Computed values

Task: estimate the DFT (r2SCAN) result for In6IrO12 (space group R-3).
Answer: B$_{0}$ 170 GPa

Task: estimate the DFT (r2SCAN) result for ZnAl2Se4 (space group Fd-3m).
Answer: B$_{0}$ 76 GPa
When ZnAl2Se4 (defect chalcopyrite, I-4) is measured, the bulk modulus is 43.7 GPa (second-order Birch-Murnaghan fit, high-pressure X-ray diffraction).

Q: What does r2SCAN+U give for Mn2 Nb1 O6 (space group P4$_{2}$nm)?
A: The B$_{0}$ is 208 GPa.

Q: What does DFT (r2SCAN) give for FeNi2Pt2 (space group P4/m)?
A: The B$_{0}$ is 221 GPa.